## Br3ClK2Sr [P-4, No. 81]
r2SCAN results
formation energy: -2.24 eV/atom

## Li2Mg3F8 [C2/m]
r2SCAN results
calculated band gap: 8.06 eV